Calculated properties

Calculations on N on O's site next to Nb on Hf's site in monoclinic HfO2 (space group P21/c) (charge +1, spin 1/2, on the O site with 3 Hf at a mean 2.08 Å, about C1 symmetry, nucleus: Hf with 6 O at 2.02 to 2.25 Å and 1 N at 2.23 Å, 2.23 Å from the atom with the most spin) with r2SCAN on HSE06 geometries (remark: hardly checked against measurements for such a metal; this charge is never the stable one; the isotropic part lacks core polarization) yield an isotropic ¹⁷⁷Hf hyperfine coupling a of -16.9 MHz and an axial ¹⁷⁷Hf hyperfine coupling b (A∥ = a + 2b) of -0.62 MHz.
With r2SCAN on HSE06 geometries, we obtain for Ta replacing Hf complexed with an interstitial H atom in HfZrO₄ (space group Pc, #7) (polar orthorhombic phase, Hf and Zr in alternate (001) planes, charge -1, spin 1/2, about C1 symmetry, nucleus: Hf with 7 O at 2.09 to 2.33 Å and 1 H at 2.44 Å, 3.43 Å from the atom with the most spin) (remark: hardly checked against measurements for such a metal; the isotropic part lacks core polarization) an isotropic ¹⁷⁷Hf hyperfine coupling a of -1.98 MHz and an axial ¹⁷⁷Hf hyperfine coupling b (A∥ = a + 2b) of 1.74 MHz.
With r2SCAN on HSE06 geometries, we obtain for F replacing O complexed with a vacancy on the O sublattice in HfSiO₄ (space group I4₁/amd, #141) (charge -2, spin 1/2, about Cs symmetry, nucleus: Hf with 6 O at 2.09 to 2.33 Å and 1 F at 2.23 Å, 3.4 Å from the atom with the most spin) (remark: hardly checked against measurements for such a metal; the orbital term is left out, and may be large; the isotropic part lacks core polarization) an isotropic ¹⁷⁷Hf hyperfine coupling a of -21.3 MHz and an axial ¹⁷⁷Hf hyperfine coupling b (A∥ = a + 2b) of -0.54 MHz.